## Ag1 As1 Fe1 in P4/nmm, no. 129
PBE results
a: 3.908 Å
c-axis length: 6.119 Å
density: 8.479 g/cc
average nearest-neighbour interatomic distance: 2.450 Å
closest atom–atom distance: 2.352 Å